Simulation summary

| Formula | System | Functional | Remark | Result |
|---|---|---|---|---|
| Si dangling bond (three Si back-bonds) near the interface of SiO2 on Si0.75Ge0.25(001) coherently strained to Si | 0.8 Å into the Si0.75Ge0.25 from interface 2, total charge 0, reaction: Si-H + NH3 → Si-NH2 + H2 | HISS | one path at one site in one model; not checked against measurements | initial state (IS) energy with the noninteracting neutral passivated defect and NH3 gas molecule as the reference 0.75 eV; relative energy of the transition structure (zero: neutral passivated defect alone + gaseous NH3) 1.90 eV; energy of the final configuration relative to an isolated uncharged passivated centre and one NH3 molecule in vacuum 0.85 eV |
| threefold-coordinated Si atom with one dangling bond and three Si neighbours, near the interface between HfO2 and Si(001) | 0.7 Å into the Si from interface 2, the lower (001) face of Si against HfO2, total charge 0, reaction: Si-H + NH3 → Si-NH2 + H2 | r2SCAN+rVV10 | one path at one site in one model; an end point may not be fully relaxed; not checked against measurements | initial state (IS) energy with the noninteracting neutral passivated defect and NH3 gas molecule as the reference -0.88 eV |